First-principles data

According to MACE-MPA-0 (machine-learned potential), Co₅Cu (P-3m1, no. 164) (+1.6% biaxial strain in the (0001) plane) has a mean atomic volume of 11.3 Å^3/atom.
According to CHGNet 0.3.0 (machine-learned potential), Ag₂Cu₃NiSn₂ (Amm2, no. 38) has a mean atomic volume of 16.1 Å^3/atom.
According to PET-OMAD-S (machine-learned potential), Ba₃O₉Ti₂Zr (Pmm2, no. 25) (-2% uniaxial strain along [001]) has a mean atomic volume of 13.3 Å^3/atom.
According to PBE+D3, Al₃As₄In (P-43m, no. 215) (-1% uniaxial strain along [110]) has a strain energy of 0.762 meV atom⁻¹ and a stress along the uniaxial loading direction (positive for tension) of -0.969 GPa.
At the PBE level, TaNbO5 (P21/m) (+2.4% uniaxial strain along [010]) (remark: doubtful) shows a conduction-band effective mass of 0.42 m_0.
At the PBEsol level, TaNbN2 (P3m1) shows a unit-cell edge length a of 3.139 Å, a lattice parameter c of 6.017 Å, a calculated density of 9.765 g/cm3 and an average distance from each atom to its closest neighbor of 1.971 Å.
According to PBEsol, Ge₃MoSi₃W₂ (Cm, no. 8) (-1.5% uniaxial strain along [001]) has a near-Fermi-level density of states (DOS, window half-width ≈ 0.2 eV) of 0.149 states/eV per atom, a strain energy of 4.569 meV atom⁻¹ and a stress along the uniaxial loading direction (positive for tension) of -6.906 GPa.
At the rev-vdW-DF2 level, GeO₂Sn (Cmc2₁, no. 36) (at 1 GPa) shows a unit-cell edge length a of 4.663 Å, a b lattice parameter of 4.873 Å, a lattice parameter c of 11.23 Å, a calculated density of 5.813 g/cm3, an average distance from each atom to its closest neighbor of 1.986 Å and a distance from tin to the closest atom in its first coordination shell of 2.155 Å.
According to PBE, GeNi₂Si (P2₁/c, no. 14) has a unit-cell edge length a of 6.702 Å, a b lattice parameter of 5.791 Å, a lattice parameter c of 5.354 Å, a calculated density of 6.972 g/cm3, an average distance from each atom to its closest neighbor of 2.320 Å and a conventional unit cell angle β of 90.04 degrees.
At the HSE06 level, Br₃CuNa₂ (P-3m1, no. 164) (on the lattice of Ag2CuBr3) shows a computed E_g of 3.46 eV.
According to r2SCAN+SOC, LuRu3C (Pm-3m) (+1.2% biaxial strain in the (110) plane) has a near-Fermi-level density of states (DOS, window half-width ≈ 0.2 eV) of 0.610 states/eV per atom.
At the GFN1-xTB (tight binding) level, cubic diamond (C) (+3% biaxial strain in the (001) plane, other dimensions held) shows a softest optical mode frequency at q = 0 (negative if unstable) of 1239 cm⁻¹.
According to MACE-MPA-0 (machine-learned potential), O₆PbSnY₂ (R-3, no. 148) has a B_0 of 105 GPa.
At the PW91 level, BInP₂ (R3m, no. 160) (remark: doubtful) shows a near-Fermi-level density of states (DOS, window half-width ≈ 0.2 eV) of 0.061 states/eV per atom.
According to WC, a sheet of NiO (+1.2% uniaxial strain in its plane, at right angles to a shortest lattice vector) has a computed E_g of 0.00 eV.
At the PET-OMat-S (machine-learned potential) level, Al₂GaInP₄ (P-4m2, no. 115) shows a softest optical mode frequency at q = 0 (negative if unstable) of 69.92 cm⁻¹.
According to HSE06, RbGeI3 (Pm-3m) has a computed E_g of 0.83 eV.
According to MEAM (force field), Al₇Pt₃ (Im-3m, no. 229) (-1% biaxial strain in the (110) plane) (remark: doubtful: the cells may differ in a second way, such as a distortion that only some of them made, so their differences needn't come from the stated change) has a strain energy of -94.06 meV atom⁻¹ and an average in-plane stress (tensile positive) of 2.231 GPa.
At the MS2 level, a two-dimensional structure of InS (+1.5% biaxial strain in its plane) shows an electron affinity (EA) of 4.42 eV.
According to PBE, AsCoTa (Pnma, no. 62) has a mean atomic volume of 14.0 Å^3/atom.
At the PBE+U level, Cr₃Li₄O₁₆V₅ (Cm, no. 8) shows a mean atomic volume of 10.3 Å^3/atom.
At the PBE level, In₅Sn (C2/m, no. 12) (-1.5% biaxial strain in the (010) plane) shows a mean atomic volume of 27.9 Å^3/atom.
At the PBE0@PBE level, GeO₄Si (I4₁/a, no. 88) (on the lattice of SnSiO4) shows a computed E_g of 3.39 eV.
According to r²SCAN, merenskyite (PdTe₂) (at 8 GPa) has a softest optical mode frequency at q = 0 (negative if unstable) of 91.66 cm⁻¹.